First-principles data

crystal & case & method & remark & result \\
\hline
SiO2 on Si(111) & O atom (bonded to 1 H at 0.99 Å and 2 Si at 1.75 to 1.86 Å; bonded to the added H; 0.9 Å into the amorphous SiO2 from the interface) at interstitial H (charge +1; 1.4 Å into the amorphous SiO2 from the interface) in a stack & r²SCAN ΔSCF on HSE06 geometries & atoms' shifts narrowly missed their lab check; one small model of the interface & core-level O 1s binding-energy shift (relative to the same atom without the defect) 3.22 eV \\
a-GaZnO (Ga:Zn = 2:1) & O atom (neighbours Ga at 1.87 Å (which has 4 O), Ga at 1.94 Å (4 O), Zn at 2.06 Å (3 O), Zn at 2.07 Å (5 O); 3.0 Å from the defect) at an O vacancy (charge 0; the missing O was bonded to 2 Ga and 1 Zn; nearest metals Zn at 1.3 Å, Ga at 1.6 Å, Ga at 2.8 Å, Ga at 3.2 Å and Ga at 3.5 Å) & LAK ΔSCF on r²SCAN geometries & not checked against measurements; a learned potential made the glass; includes a lasting rearrangement of the glass & core-level O 1s binding-energy shift (relative to its element's mean in the defect-free film) 0.14 eV \\
bilayer model 2 of a-SiO₂ on top of a-InGaZnO₄ & O atom (bonded to 2 Si at 1.72 to 1.73 Å and 1 In at 2.19 Å; 4.6 Å from the defect's centre; 0.3 Å into the amorphous SiO2 from the interface) at an O vacancy (charge +2; 2.9 Å into the amorphous SiO2 from the interface) in a stack & PBEsol ΔSCF on HSE06 geometries & atoms' shifts narrowly missed their lab check; one small model of the interface; includes a wider rearrangement of the stack; atoms move off their sites; not converged with the cell's size & core-level O 1s binding-energy shift (relative to the same atom without the defect) 2.95 eV; initial-state part of the O 1s shift (relative to the same atom without the defect) 2.73 eV \\
Al₂O₃/Al₀.₂₅Ga₀.₇₅N(0001) stack & O atom (bonded to 3 Al at 1.78 to 2.05 Å; 2.3 Å from the defect's centre; 3.4 Å into the amorphous Al2O3 from the interface at the Ga face (0001) of Al0.25Ga0.75N) at an O vacancy (charge 0; 2.7 Å into the amorphous Al2O3 from the interface at the Ga face (0001) of Al0.25Ga0.75N) in a stack & HSE06 ΔSCF & atoms' shifts narrowly missed their lab check; one small model of the interface; the glass has partly ordered; atoms move off their sites & core-level O 1s binding-energy shift (relative to the same atom without the defect) 0.08 eV \\